Simulation summary

According to scalar-relativistic PBE0, a neutral In atom interacting with a neutral Ta atom in vacuum (lowest electronic state found, relative to the separate atoms) (remark: not checked against measurements; lacks spin-orbit coupling, which matters here) has an interaction energy (1.8 Å apart) of 9.647 eV, an interaction energy (2 Å apart) of 3.606 eV, an interaction energy (2.2 Å apart) of 0.499 eV, an interaction energy (2.4 Å apart) of -0.966 eV and an interaction energy (2.6 Å apart) of -1.620 eV.

At the HISS level, oxygen vacancy with incorporated hydrogen near the interface between amorphous HfO2 and the amorphous InGaZnO4 beneath it (2.4 Å into the amorphous InGaZnO4 from interface 1) (remark: one site in one model; one charge is only metastable; the glass itself may hold the carrier; the passivant doesn't stay bonded at the defect; includes a wider rearrangement of the stack; its depth differs with its charge; the same calculation in HSE06 missed its lab check) shows a transition level above valence band of amorphous InGaZnO4 (+3/+1) of 4.08 eV.

According to HSE06 on r²SCAN geometries, a Ga atom (bonded to 4 O; 2.98 Å from the defect) at interstitial H (charge -1; as H on metal; nearest metals Ga at 1.5 Å, Ga at 1.8 Å, Ga at 3.0 Å, Ga at 3.1 Å and Ga at 3.2 Å) in amorphous Ga-Zn oxide (Ga:Zn = 5:1) (remark: such values missed their lab check; a learned potential made the glass; usually not the lowest form at this charge) has a quadrupole coupling C_Q of ⁷¹Ga of 16.0 MHz.

At the rev-vdW-DF2 level, the band of the antisymmetric N-H stretch of weakly hydrogen-bonded NH2 bonded to Si (5 modes per cell) at the reacting site after the step N-H* + MoCl5 → N-MoCl4* + HCl on β-Si3N4(0001) surface terminated with 6.0 NH2 and 6.0 NH per nm² (1.5 nm² cell) (remark: the product may have lower forms) shows a mean length of the stretching bonds of 1.020 Å.

According to HSE06-D3(BJ)//r²SCAN+rVV10, MoOCl4 adsorbed on model SiOCH: methylated a-SiO2, 2.8 Si-CH3 nm⁻², 1.4 OH nm⁻² (1.45 nm² cell) (remark: not checked against measurements; one patch of a glass that a learned potential made; the slab may have a lower form) has a molecular adsorption energy (negative if bound) of -0.90 eV.

At the rev-vdW-DF2 level, an ordered monolayer of the alkyne C14H26 (Si-H* + R-C≡CH → Si-CH=CHR*, R = dodecyl) on hydrogen-terminated silicon (111) surface with a single hydrogen atom on every outermost silicon atom (3.13 molecules per nm², 2 per cell) (remark: this kind of calculation missed its lab check) shows a monolayer thickness (from the uncoated surface's top atom to the molecules', not counting H) of 11.5 Å.

According to PBEsol (partly with r²SCAN force constants) + T-matrix and Boltzmann transport, Ca incorporated on the Si sublattice in 4H-SiC (4H polytype, quasi-cubic (k) Si site, charge -2, no free-carrier scattering, averaged over directions) (remark: the same calculation in r2SCAN missed its lab check on dopants that give free carriers; the defect's scattering is probably a little low; rough, as it's largely extrapolated to long waves; from a small supercell, whose images affect the defect strongly) has a lattice thermal conductivity at 300 K (1e21 defects/cm³) of 67.8 W/(m K).

According to ωB97M-V//ωB97X-D3(BJ), gaseous PdH2 (name: palladium dihydride) (remark: not checked against measurements; a species has a lower, rearranged form) has a vertical ionization energy of 9.24 eV, an adiabatic ionization energy (the cation is rearranged) of 6.51 eV, a vertical electron affinity of 2.06 eV and an adiabatic electron affinity of 2.28 eV.